First-principles data

Calculations on the barium lutetium selenide BaLu2Se4 (Pnma, no. 62) with r2SCAN yield a net magnetization of 0.0 μB per atom. With r2SCAN, we obtain for the lithium niobium oxide Li6Nb2O7 (P-1, no. 2) a D_calc of 3.82 g/cm^3, a formation energy with respect to competing phases of 67 meV/atom and an E_coh of 5.24 eV per atom. With r2SCAN, we obtain for intermetallic Y5Ir3(101) surface (P4/ncc, no. 130) a work function Φ of 3.0 eV. Calculations on Th2GeI2 (R-3m) with rVV10 yield a D_calc of 7.38 g/cm^3, a formation energy with respect to competing phases of -92 meV/atom and a total DOS at the Fermi energy of 0.43 per eV per atom.